| Formula | Symmetry | Method | Co 3d orbital occupancy per atom | Mean energy of the filled cobalt 3d states measured from the valence band edge [eV] | O 2p orbital occupancy per atom | Mean energy of the filled oxygen 2p states measured from the valence band edge [eV] |
|---|---|---|---|---|---|---|
| CoSrO3 | C2/c | r2SCAN+U | 6.9 | -3.31 | 5.0 | -2.31 |